First-principles data

Task: estimate the rev-vdW-DF2 result for the AbbA BaaB-stacked GaSe-type Ga2SSe bilayer, upper layer Se-Ga-Ga-S and lower layer S-Ga-Ga-Se from the bottom (atomic planes listed from the bottom, A/B/C for anions and a/b/c for cations) (remark: not checked against measurements).
Answer: interlayer shear frequency ω_S in the rigid-layer model 13.5 cm^-1 and ω_LBM (rigid layers) 27.7 cm^-1